Computed values

Q: What does r2SCAN give for a defect pair of a Mg substitutional on B and a C substitutional on N (Mg_{B}–C_{N}) in cubic boron nitride in F4̄3m (charge state 0, C_3v symmetry)?
A: The mean C–B distance (defect C to 3 B neighbours) is 1.545 Å and the total magnetic moment (spin contribution) is 0 Bohr magnetons.